Computed values

HSE06 gives Zn2PdF8 (#12) a calculated E_gap of 3.72 eV.

HSE06 predicts that Ba3LaYS6 (#167) has a calculated E_gap of 3.12 eV.

r²SCAN gives Mn4InGaC2 (#187) a calculated E_gap of 0.00 eV.

r²SCAN gives CaPd2F11 (#140) a calculated E_gap of 0.00 eV.

r²SCAN+rVV10 gives C26H36Al2Cl6N2 (#2) a calculated E_gap of 1.13 eV.

r²SCAN+rVV10 predicts that C18H10Cl2N2O2 (#2) has a calculated E_gap of 1.26 eV.

HSE06 predicts that Ti3Te4 (C2/m) has a calculated E_gap of 0.00 eV.

r²SCAN gives VCo2Ni8 (C2/m) a calculated E_gap of 0.00 eV.